## GaAs (F-43m) with 6.25% of the Ga atoms replaced by Ge (1.4×10²¹ cm⁻³), periodic array of neutral dopants, at the undoped r2SCAN lattice, no spin-orbit coupling
r2SCAN meta-GGA results
remark: not checked against measurements; the band is ill-defined at some k-points; the sampled k-points may miss some valleys
Fermi level above the conduction band edge: 0.775 eV